We ran ωB97M-V//ωB97X-D3(BJ) on the gas-phase ion-pair formation e⁻ + SnCl4(NHMe2) → SnCl3(NHMe2)⁺ + Cl⁻ + e⁻ (remark: not checked against measurements) and found that its Eth (thermochemical, 0 K) is 6.48 eV.
We ran PBE0-D3(BJ)//ωB97X-D3(BJ) on the gas-phase dissociative ionization e⁻ + SiMe2Et → SiMe2⁺ + C2H5 + 2 e⁻ (remark: not checked against measurements) and found that its Eth (thermochemical, 0 K) is 10.19 eV.
We ran ωB97M-V//ωB97X-D3(BJ) on dissociative electron attachment to gas-phase MnOCl2 yielding MnOCl⁻ + Cl (remark: not checked against measurements; the double hybrid and the other functionals disagree) and found that its Eth (thermochemical, 0 K) is 0.10 eV.
We ran r2SCAN-D4//ωB97X-D3(BJ) on the gas-phase dissociative ionization e⁻ + CoCl2(NHMe2) → CoCl(NHMe2) + Cl⁺ + 2 e⁻ (remark: not checked against measurements) and found that its Eth (thermochemical, 0 K) is 16.80 eV.
We ran ωB97M-V//ωB97X-D3(BJ) on the gas-phase ion-pair formation e⁻ + VEtCl3 → VEtCl2⁺ + Cl⁻ + e⁻ (remark: not checked against measurements) and found that its Eth (thermochemical, 0 K) is 7.93 eV.
We ran B2GP-PLYP-D3(BJ)//ωB97X-D3(BJ) on the gas-phase ion-pair formation e⁻ + AlCl(OEt) → AlCl⁻ + OEt⁺ (rearranged) + e⁻ (remark: not checked against measurements) and found that its Eth (thermochemical, 0 K) is 9.07 eV.
We ran r2SCAN-D4//ωB97X-D3(BJ) on the gas-phase dissociative electron attachment e⁻ + Ti(MeCp)Br3 → TiBr3⁻ + MeCp (remark: not checked against measurements) and found that its Eth (thermochemical, 0 K) is 1.19 eV.
We ran r2SCAN-D4//ωB97X-D3(BJ) on the gas-phase electron-impact dissociative ionization e + MoCl2I → MoCl2⁺ + I + 2e (remark: not checked against measurements) and found that its Eth (thermochemical, 0 K) is 11.25 eV.